Mg6AgGa5 (space group Cmmm, No. 65) by r2SCAN -> average Bader charge of Mg 1.53 e, average Bader charge of Ag -1.63 e, average Bader charge of Ga -1.51 e
Ca2Zn2As3 (space group C2/m, No. 12) by r2SCAN -> average Bader charge of Ca 1.43 e, average Bader charge of Zn 0.49 e, average Bader charge of As -1.28 e
Zr3IrS (space group Cmcm, No. 63) by r2SCAN -> average Bader charge of Zr 1.45 e, average Bader charge of Ir -2.64 e, average Bader charge of S -1.69 e
VMnIrZn (space group F-43m, No. 216) by r2SCAN -> average Bader charge of V 1.05 e, average Bader charge of Mn 0.41 e, average Bader charge of Ir -1.62 e, average Bader charge of Zn 0.17 e
KBaInSb2 (space group C2/m, No. 12) by r²SCAN+rVV10 -> average Bader charge of K 0.75 e, average Bader charge of Ba 1.28 e, average Bader charge of In 0.42 e, average Bader charge of Sb -1.23 e
TiNiIrZn (space group I-4m2) by r2SCAN -> average Bader charge of Ti 1.52 e, average Bader charge of Ni -0.32 e, average Bader charge of Ir -1.43 e, average Bader charge of Zn 0.24 e
SrCa2Au2 (space group Cmc21) by r2SCAN -> average Bader charge of Sr 1.32 e, average Bader charge of Ca 1.31 e, average Bader charge of Au -1.97 e
CrTaTe4 (space group C2/m, No. 12) by r²SCAN+rVV10 -> average Bader charge of Cr 0.98 e, average Bader charge of Ta 1.44 e, average Bader charge of Te -0.60 e
CoGe3 (space group Cmce) by r2SCAN -> average Bader charge of Co -0.23 e, average Bader charge of Ge 0.08 e
C20H26N4O6S2 (space group P-1, No. 2) by r²SCAN+rVV10 -> average Bader charge of C 0.21 e, average Bader charge of H 0.16 e, average Bader charge of O -1.27 e, average Bader charge of N -0.82 e, average Bader charge of S 1.28 e
HfPdZn11 (space group C2/m) by r2SCAN -> average Bader charge of Hf 1.50 e, average Bader charge of Pd -0.87 e, average Bader charge of Zn -0.06 e
CuIn (space group C2/m, No. 12) by r2SCAN -> average Bader charge of Cu -0.23 e, average Bader charge of In 0.23 e
Ca3PtIn3Si2 (space group P-62m, No. 189) by r2SCAN -> average Bader charge of Ca 1.37 e, average Bader charge of Pt -1.63 e, average Bader charge of In 0.12 e, average Bader charge of Si -1.41 e
La4GeP2S (space group P2/m) by r²SCAN+rVV10 -> average Bader charge of La 1.65 e, average Bader charge of Ge -1.70 e, average Bader charge of P -1.74 e, average Bader charge of S -1.43 e
C11H11N3O (space group P-1) by r²SCAN+rVV10 -> average Bader charge of C 0.23 e, average Bader charge of H 0.16 e, average Bader charge of O -1.26 e, average Bader charge of N -1.00 e
Y3Ti2Al9 (space group Immm, No. 71) by r2SCAN -> average Bader charge of Y 1.52 e, average Bader charge of Ti 0.79 e, average Bader charge of Al -0.68 e
ZrRhIrAl (space group F-43m) by r2SCAN -> average Bader charge of Zr 1.77 e, average Bader charge of Rh -1.27 e, average Bader charge of Ir -2.25 e, average Bader charge of Al 1.76 e
BaPdSb3 (space group Cmcm, No. 63) by r²SCAN+rVV10 -> average Bader charge of Ba 1.32 e, average Bader charge of Pd -0.62 e, average Bader charge of Sb -0.23 e
PdIrBr6 (space group C2/m, No. 12) by r²SCAN+rVV10 -> average Bader charge of Pd 0.51 e, average Bader charge of Ir 0.77 e, average Bader charge of Br -0.21 e
CrRu3Si2 (space group P4/mmm, No. 123) by r2SCAN -> average Bader charge of Cr 0.84 e, average Bader charge of Ru -0.83 e, average Bader charge of Si 0.83 e
Hf4RuZn3 (space group P4/mmm, No. 123) by r2SCAN -> average Bader charge of Hf 1.24 e, average Bader charge of Ru -1.75 e, average Bader charge of Zn -1.07 e
Pb3HgI6Br2 (space group C2/m, No. 12) by r²SCAN+rVV10 -> average Bader charge of Pb 1.08 e, average Bader charge of Hg 0.55 e, average Bader charge of I -0.42 e, average Bader charge of Br -0.62 e
Zr3Ni4As4 (space group I-42m, No. 121) by r2SCAN -> average Bader charge of Zr 1.64 e, average Bader charge of Ni -0.40 e, average Bader charge of As -0.83 e
DyRu2SiC (space group Cmcm, No. 63) by r2SCAN -> average Bader charge of Dy 1.76 e, average Bader charge of Ru -0.41 e, average Bader charge of Si 0.21 e, average Bader charge of C -1.16 e
Na2CeSnCl8 (space group P2/m) by r²SCAN+rVV10 -> average Bader charge of Na 0.89 e, average Bader charge of Ce 2.14 e, average Bader charge of Sn 1.62 e, average Bader charge of Cl -0.69 e
CsRbTlSb (space group Imm2, No. 44) by r²SCAN+rVV10 -> average Bader charge of Cs 0.67 e, average Bader charge of Rb 0.73 e, average Bader charge of Tl -0.25 e, average Bader charge of Sb -1.14 e
HfZr2TiN (space group P4/mmm, No. 123) by r2SCAN -> average Bader charge of Hf 0.44 e, average Bader charge of Zr 0.79 e, average Bader charge of Ti 0.09 e, average Bader charge of N -2.10 e
Ba2HfZrSe6 (space group Fm-3m, No. 225) by r²SCAN+rVV10 -> average Bader charge of Ba 1.56 e, average Bader charge of Hf 2.11 e, average Bader charge of Zr 2.06 e, average Bader charge of Se -1.21 e
K3VS4 (space group Pnma) by r²SCAN+rVV10 -> average Bader charge of K 0.83 e, average Bader charge of V 1.61 e, average Bader charge of S -1.02 e
ZrNiRuGa (space group F-43m, No. 216) by r2SCAN -> average Bader charge of Zr 1.55 e, average Bader charge of Ni -0.51 e, average Bader charge of Ru -1.15 e, average Bader charge of Ga 0.10 e
Nb2V3Cr (space group R-3m, No. 166) by r2SCAN -> average Bader charge of Nb 0.50 e, average Bader charge of V -0.03 e, average Bader charge of Cr -0.91 e
SrYCuSi3 (space group Fmmm, No. 69) by r2SCAN -> average Bader charge of Sr 1.33 e, average Bader charge of Y 1.67 e, average Bader charge of Cu -0.60 e, average Bader charge of Si -0.80 e